## monoclinic HfO2 (P21/c, monoclinic), H_i–Zr_Hf pair, net spin 1 μB at charge 0 and 0 μB at charge -1, in a metastable form at charge -1
r²SCAN + one-dimensional multiphonon theory with HSE06 coupling results
remark: one charge is never the lowest (negative U); one charge would lose its carrier to a band; near or past the s-wave limit, so it only shows fast capture; such values missed their lab check badly, and real capture can be far faster
electron-capture cross section of the 0 charge state at 300 K, direct multiphonon process: 4.6e-17 cm²